Simulation summary

Compound & Symmetry & Case & Theory & Remark & Result \\
\hline
short-circuited W(110)/Hf$_{0.5}$Zr$_{0.5}$O$_2$(001)/W(110) capacitor with a polar Pca2_1 film & - & 4 cation planes thick, ordered alloy, bcc W strained to fit the film, abrupt single-domain model, polarization counted from cubic fluorite, at the interface that the polarization points toward & r²SCAN+rVV10 & not checked against measurements & areal density of contacts from the film's Hf to the electrode's W 15.1 per nm²; shortest length of contacts from the film's Hf to the electrode's W 2.83 Å; mean length of contacts from the film's Hf to the electrode's W 3.29 Å \\
Mg$_2$Rh$_5$GeB$_2$ & P4/mbm, #127 & DFT-r2SCAN optimised crystal structure & HSE06 + Boltzmann transport with a constant mean free path & the same calculation in r2SCAN missed its lab check & ordinary weak-field Hall coefficient at 295 K (negative if electron-like) (field along a) 11.2 ×10⁻¹⁰ m³/C; ordinary weak-field Hall coefficient at 295 K (negative if electron-like) (field along c) 14.3 ×10⁻¹⁰ m³/C; ordinary weak-field Hall coefficient at 295 K (negative if electron-like) (averaged over directions) 12.2 ×10⁻¹⁰ m³/C \\
cleavage of hydrogen from surface-bound SiHCH3, with SiCH3 and H both staying adsorbed, on NbSi2(10-12) terminated by silicon & - & - & harmonic transition-state theory on optB88-vdW//rev-vdW-DF2 & the same calculation in rev-vdW-DF2 missed its lab check on barriers & log10 of the forward rate constant in s⁻¹ (200 °C) 12.8; log10 of the forward rate constant in s⁻¹ (300 °C) 12.9; log10 of the forward rate constant in s⁻¹ (400 °C) 12.9; log10 of the backward rate constant in s⁻¹ (300 °C, per site at unit coverages) 9.6 \\
Li-B co-doped wurtzite ZnO with 16.7% Li and 16.7% B on the cation sites & - & no applied stress, one SQS realization with cell contents Zn$_{32}$Li$_8$B$_8$O$_{48}$ & hybrid DFT (HSE06) & not checked against measurements & electromechanical coupling kt² 8.0 % \\